HSE06 run on Sr2AgSb (space group R-3m) finished: density = 5.319 g/cm³, mean distance to the nearest neighbour = 3.449 Å, lattice constant a = 5.633 Å, lattice constant c = 13.80 Å, mean distance from the Sb site to its 6 nearest neighbours = 3.449 Å
r²SCAN run on RhNiMg2 (space group P4/mmm) finished: density = 6.140 g/cm³, mean distance to the nearest neighbour = 2.643 Å, lattice constant a = 4.273 Å, lattice constant c = 3.113 Å, mean distance from the Mg site to its 8 nearest neighbours = 2.643 Å
HSE06+D3 run on Ba2SCl2 (space group P-3m1) finished: density = 3.883 g/cm³, mean distance to the nearest neighbour = 3.090 Å, lattice constant a = 4.815 Å, lattice constant c = 8.044 Å, mean distance from the Ba site to its 6 nearest neighbours = 3.159 Å
PBEsol run on AgP3O6 (space group P2/m) finished: density = 3.459 g/cm³, mean distance to the nearest neighbour = 1.739 Å, lattice constant a = 4.682 Å, lattice constant b = 4.843 Å, lattice constant c = 6.430 Å, β of the conventional cell = 102.2 °